Simulation summary

the complexation reaction [Ga(H2O)6]³⁺ + C2H6O2 = [Ga(C2H6O2)(H2O)4]³⁺ + 2 H2O in water (ligand, in any protonation state: ethylene glycol) was studied in r2SCAN-D4/SMD//B3LYP-D4 with no outer waters (remark: the same calculation in ωB97M-V/SMD missed its lab check; the method's mean absolute error on like measurements is 8.8 log units), where its log10 of the binding constant at 25 °C equals -1.0.
dissociative attachment of an electron to an isolated Zr(SH) molecule yielding SH⁻ and atomic Zr was studied in r2SCAN-D4//ωB97X-D3(BJ) (remark: not checked against measurements; a ground state's spin is unsure; an atom's spin-orbit lowering may be too small; the neutral has a lower form), where its thermochemical threshold energy at 0 K equals 1.67 eV.
Within RPBE//r2SCAN+rVV10, the reaction P(SiH3)3(g) + Cl* → P(SiH3)2* + SiH3Cl(g) (exchange with a surface group; the two bonds swap partners) at a surface Ge atom on Cl-covered Ge(110) (1.36 nm² cell) (remark: not checked against measurements; includes a rearrangement after desorption; includes the strain of a crowded layer) is found to have an overall barrier (largest rise from any state to a later one, desorption included) of 3.65 eV.
Within PBEsol + non-self-consistent spin-orbit coupling on rescaled r2SCAN geometries, cubic metallic rhodium (Rh) (Fm-3m) (remark: not checked against measurements) is found to have a bulk ballistic conductance per area at 300 K (along [1-21]) of 2.28 ×10¹⁵ S/m².